{"formula": "hexagonal-diamond Ge", "sg": "P63/mmc", "case": "(10-10) surface, 13.9 Å film, hydrogen-capped", "xc": "SCAN", "remark": "doubtful: it includes the strain energy of another functional's geometry", "surface energy referenced to the bulk and molecular H2 [J m-2]": 0.348}
{"formula": "(10-10)-oriented 2H-SiGe surface", "case": "6.8 Å film, hydrogen-capped", "xc": "PET-OMat-S (machine-learned potential)", "surface energy referenced to the bulk and molecular H2 [J m-2]": 0.141}